Simulation summary

## single W adatom on the Cu_0.75Si_0.25 top layer of Cu(100)
r2SCAN+rVV10 results
remark: the adatom is metastable, as it's lower once it enters or rearranges the surface; functionals disagree on its spin; the added element's arrangement is assumed
adatom–Si bond length (shortest) at the most stable site: 2.36 Å
height h at the preferred adsorption site, above the top atom of the clean surface: 1.53 Å
q_Bader at the most stable adsorption site: 0.08 e
abs(ms) of the adatom from Hirshfeld partitioning, lowest-energy adsorption site: 2.53 Bohr magnetons

## one Cl adatom on a bare (010)-oriented NiSi surface (Pnma cell with its shortest axis along b)
r2SCAN+rVV10 results
remark: probably depends on the cell's size; the thin slab distorts; the surface is metastable, as it has a lower form
closest Si separation at the diffusion saddle point (lowest-barrier hop): 2.30 Å
adatom height at the transition state of the easiest hop, relative to the clean surface's outermost atom: 1.75 Å
net Bader charge at the saddle point of the lowest-energy hopping path: -0.69 e
magnitude of the adatom's Hirshfeld magnetic moment (spin only) at the easiest hop's transition state: 0.00 Bohr magnetons

## single Ir adatom on bare CoSi2(111), ending in a Si-Co-Si trilayer
r2SCAN+rVV10 results
adatom–Si bond length (shortest) at the most stable site: 2.29 Å
height h at the preferred adsorption site, above the top atom of the clean surface: 0.68 Å
q_Bader at the most stable adsorption site: -1.62 e
abs(ms) of the adatom from Hirshfeld partitioning, lowest-energy adsorption site: 0.00 Bohr magnetons

## single Cu adatom on the Mo_0.75Si_0.25 top layer of Mo(110)
r2SCAN+rVV10 results
remark: the added element's arrangement is assumed
adatom–Si bond length (shortest) at the most stable site: 2.28 Å
height h at the preferred adsorption site, above the top atom of the clean surface: 1.60 Å
q_Bader at the most stable adsorption site: -0.32 e
abs(ms) of the adatom from Hirshfeld partitioning, lowest-energy adsorption site: 0.00 Bohr magnetons